Relaxed structures from a DFT study of In on Zn's site next to N on Se's site in ZnSe (F-43m)

They can include metastable forms, forms that only their symmetry keeps from distorting, and reference structures, such as a clean host or a free molecule. Many lattices were held, and may come from another functional. Learned potentials proposed many of the starting structures, and made any amorphous part.

A supercell with the defect (1 In, 1 N, 107 Se and 107 Zn atoms), relaxed in r2SCAN:
216
Lattice="0 16.9995 0 -16.9995 0 0 0 0 16.9995" pbc="T T T"
Zn -5.641 0 0
Zn -8.492 2.828 0.005
Zn -2.884 2.839 0.038
Zn -11.335 5.665 0.006
Zn -5.672 5.665 0.007
Zn -0.009 5.673 0.009
Zn -14.172 8.507 0.005
Zn -8.488 8.512 0.009
Zn -2.829 8.507 0.01
Zn -11.334 11.328 0.007
Zn -5.621 11.379 0.011
Zn 0 11.358 0
Zn -14.161 14.115 0.038
Zn -8.493 14.17 0.01
Zn -11.327 16.991 0.009
In -0.236 16.764 0.236
Zn -2.602 14.397 0.293
Se -4.178 1.333 1.444
Se -9.916 1.414 1.418
Se -12.76 4.24 1.417
Se -7.06 4.224 1.426
Se -1.419 4.245 1.419
Se -15.586 7.084 1.418
Se -9.915 7.085 1.419
Se -4.25 7.083 1.417
Se -12.775 9.94 1.426
Se -7.061 9.938 1.411
Se -1.418 9.926 1.418
Se -9.917 12.75 1.417
Se -15.667 12.822 1.444
Se -4.189 12.81 1.411
Se -12.754 15.581 1.418
Se -7.073 15.582 1.418
Se -15.579 1.42 1.465
N -1.46 15.539 1.461
Zn -0.292 14.397 2.603
Zn -2.604 16.707 2.602
Zn -11.335 2.825 2.836
Zn -5.618 2.782 2.824
Zn -14.174 5.665 2.836
Zn -8.49 5.655 2.828
Zn -2.837 5.666 2.837
Zn -11.345 8.51 2.829
Zn -5.666 8.505 2.832
Zn -0.01 8.507 2.829
Zn -8.494 11.334 2.832
Zn -14.218 11.381 2.824
Zn -2.841 11.353 2.84
Zn -11.334 14.162 2.837
Zn -5.647 14.159 2.84
Zn -8.492 16.99 2.829
Zn -0.038 2.839 2.885
Zn -14.161 16.962 2.885
Se -1.445 1.332 4.178
Se -7.075 1.409 4.244
Se -9.916 4.246 4.248
Se -4.245 4.239 4.245
Se -12.753 7.083 4.248
Se -7.081 7.081 4.248
Se -1.418 7.083 4.25
Se -15.591 9.924 4.244
Se -9.918 9.918 4.248
Se -4.249 9.919 4.249
Se -12.761 12.755 4.245
Se -7.081 12.75 4.249
Se -1.411 12.809 4.19
Se -15.667 15.555 4.178
Se -9.916 15.582 4.25
Se -4.19 15.588 4.19
Se -12.751 1.414 4.255
Se -15.585 4.249 4.254
Zn 0 0 5.641
Zn -2.824 2.782 5.618
Zn -0.011 11.378 5.621
Zn -14.217 14.175 5.618
Zn -2.841 14.158 5.647
Zn -5.621 16.988 5.621
Zn -14.169 2.831 5.673
Zn -8.494 2.825 5.661
Zn -11.335 5.665 5.661
Zn -5.662 5.659 5.661
Zn -0.007 5.665 5.672
Zn -14.174 8.506 5.661
Zn -8.501 8.499 5.665
Zn -2.833 8.505 5.666
Zn -11.34 11.338 5.662
Zn -5.666 11.334 5.665
Zn -8.494 14.167 5.666
Zn -11.334 16.993 5.672
Se -15.589 1.41 7.077
Se -9.915 1.413 7.082
Se -4.244 1.409 7.075
Se -12.75 4.249 7.084
Se -7.081 4.247 7.081
Se -1.426 4.225 7.06
Se -15.587 7.085 7.082
Se -9.918 7.082 7.082
Se -4.248 7.081 7.081
Se -12.753 9.918 7.081
Se -7.084 9.916 7.084
Se -1.412 9.938 7.062
Se -15.59 12.755 7.075
Se -9.918 12.752 7.081
Se -4.249 12.75 7.081
Se -12.775 15.574 7.06
Se -7.061 15.588 7.061
Se -1.418 15.582 7.073
Zn -11.331 2.828 8.499
Zn -5.661 2.825 8.494
Zn -0.005 2.828 8.492
Zn -14.172 5.668 8.499
Zn -8.498 5.666 8.497
Zn -2.829 5.655 8.49
Zn -11.333 8.502 8.498
Zn -5.665 8.499 8.501
Zn -0.009 8.511 8.488
Zn -14.174 11.339 8.494
Zn -8.501 11.334 8.501
Zn -2.832 11.334 8.494
Zn -11.345 14.171 8.49
Zn -5.666 14.167 8.494
Zn -0.01 14.17 8.492
Zn -14.172 16.995 8.492
Zn -8.488 16.991 8.488
Zn -2.83 16.99 8.492
Se -12.752 1.412 9.915
Se -7.082 1.413 9.915
Se -1.419 1.414 9.915
Se -15.588 4.248 9.915
Se -9.917 4.248 9.917
Se -4.248 4.246 9.916
Se -12.751 7.083 9.916
Se -7.082 7.082 9.918
Se -1.419 7.085 9.915
Se -15.587 9.918 9.915
Se -9.918 9.917 9.918
Se -4.248 9.918 9.918
Se -1.417 12.75 9.917
Se -12.753 12.752 9.916
Se -7.081 12.752 9.918
Se -15.586 15.581 9.915
Se -9.914 15.58 9.914
Se -4.25 15.582 9.917
Zn -14.164 2.835 11.328
Zn -8.499 2.828 11.331
Zn -2.836 2.825 11.335
Zn -11.334 5.665 11.334
Zn -5.661 5.665 11.335
Zn -0.006 5.665 11.334
Zn -14.172 8.501 11.331
Zn -8.497 8.502 11.334
Zn -2.829 8.51 11.345
Zn -11.335 11.338 11.335
Zn -5.661 11.338 11.34
Zn -0.007 11.328 11.334
Zn -14.174 14.164 11.335
Zn -8.49 14.171 11.345
Zn -2.837 14.163 11.334
Zn -11.334 16.994 11.334
Zn -5.672 16.993 11.334
Zn -0.009 16.991 11.327
Se -15.587 1.412 12.749
Se -9.915 1.412 12.752
Se -4.255 1.414 12.751
Se -12.751 4.248 12.751
Se -7.084 4.249 12.75
Se -1.418 4.24 12.76
Se -15.588 7.085 12.752
Se -9.917 7.083 12.751
Se -4.248 7.084 12.753
Se -12.75 9.916 12.75
Se -7.081 9.918 12.753
Se -1.426 9.94 12.776
Se -15.585 12.745 12.751
Se -9.916 12.752 12.753
Se -4.245 12.755 12.761
Se -12.76 15.582 12.76
Se -7.06 15.574 12.775
Se -1.419 15.581 12.754
Zn -14.169 0.015 14.169
Zn -16.985 2.83 14.169
Zn -11.327 2.835 14.164
Zn -5.674 2.831 14.169
Zn -14.164 5.672 14.164
Zn -8.499 5.668 14.172
Zn -2.836 5.665 14.174
Zn -11.331 8.501 14.172
Zn -5.661 8.506 14.174
Zn -0.005 8.508 14.172
Zn -14.169 11.326 14.169
Zn -8.494 11.339 14.174
Zn -2.824 11.382 14.218
Zn -0.038 14.115 14.16
Zn -11.335 14.164 14.174
Zn -5.618 14.175 14.218
Zn -8.492 16.995 14.172
Zn -2.885 16.962 14.161
Se -12.749 1.412 15.587
Se -7.077 1.411 15.589
Se -1.466 1.421 15.579
Se -9.915 4.248 15.588
Se -4.255 4.249 15.585
Se -15.588 4.251 15.587
Se -12.752 7.085 15.588
Se -7.082 7.085 15.587
Se -1.419 7.084 15.585
Se -15.589 9.923 15.589
Se -9.915 9.918 15.587
Se -4.244 9.924 15.59
Se -12.751 12.745 15.585
Se -7.075 12.755 15.59
Se -15.579 15.534 15.579
Se -9.915 15.581 15.585
Se -1.444 12.822 15.667
Se -4.178 15.555 15.667
Zn -14.169 2.83 16.985
